one N atom replacing one O atom in a-InGaZnO₄ cooled at a rate of 3 K ps⁻¹, O site, d(O–Ga) = 1.84, 1.86 Å and d(O–In) = 2.20 Å in the pristine structure, EF = E_CBM, chemical potentials from ½N₂ and ½O₂; hybrid DFT (HSE06) (remark: a learned potential made the glass; not checked against measurements, and a related check on crystals missed; a single hole may be bound too weakly; one site in one model); charged-state formation energy (q = 0): 4.66 eV
Ru(cyclo[CH2CHCHCHCHCH])(CO)3 adsorbed on Ru(0001); RPBE//rev-vdW-DF2 (remark: the same calculation in rev-vdW-DF2 missed its lab check; some starts fell apart, so it may be short-lived); formation energy relative to Ru(s), CH₄(g), H₂O(g) and H₂(g): 12.34 eV
Mo(CH₂CHCHCH₂)(CH₂CHCCH₂) adsorbed on the Mo (110) facet; rev-vdW-DF2 (remark: this method missed its lab check); formation energy E_f with respect to solid molybdenum and gaseous CH₄ and H₂: 5.32 eV